First-principles data

We ran PET-MAD-S 1.6 (machine-learned potential) on La2AgIn3 (P3m1) (remark: without LO-TO splitting) and found that its highest-frequency Γ mode without LO–TO splitting is 161 cm^-1.

We ran Stillinger-Weber (force field) on ordered Cd0.4Hg0.6Te (R3m) (-3% isotropic strain within the (0001) plane) and found that its average volume per atom is 32.6 Å³/atom.

When Hf3V2In (Cmmm) is calculated with HSE06, the heat of formation is -0.26 eV per atom.

When VZrS3Te (P3m1) is calculated with HSE06+D3(BJ), the average volume per atom is 21.3 Å³/atom.